Compound; Space group; Functional; Remark; ΔE (vs. P-62m phase) [meV atom⁻¹]
cotunnite-type barium chloride; -; r2SCAN+D3(BJ); -; -2.32
hexagonal RbO; No. 194; GGA-PBEsol; -; 37.05
NaO; Pm-3m; r2SCAN+rVV10; doubtful: it includes the strain energy of another functional's geometry; 533.3